Computed values

Crystal	Space group	Theory	N(E) within ~0.2 eV of E_F [states/eV per atom]	Mean carrier speed at the Fermi energy [10⁵ m/s]
ScNi	Pm-3m	PBEsol+SOC	0.670	5.834
Ag3Ga	P-6m2	GAM	0.286	10.30